Calculated properties

crystal	symmetry	case	theory	remark	result
BaMnP	P4/nmm	-	HISS	doubtful: it relaxed to a cell whose proportions differ from the given one's by over 8%	density of states N(E) averaged over approximately EF ± 0.4 eV 0.296 states/eV per atom; spin polarization near the Fermi level -35.20 %; largest local magnetic moment (spin contribution) 4.407 μ_B
NbAg	Pm-3m	-	HSE06	doubtful: it includes the strain energy of another functional's geometry	mixing enthalpy (reference states: Nb and Ag, both in space group Im-3m) 592.7 meV atom⁻¹
Ba₂CuO₄	#139	Au(Cu) center, 1 out of 5	vdW-DF3-opt2	doubtful: it includes the strain energy of another functional's geometry	energy of substitution 0.61 eV
Zr2TiGeO8	Imm2	-	HSE06	-	heat of formation -2.93 eV/atom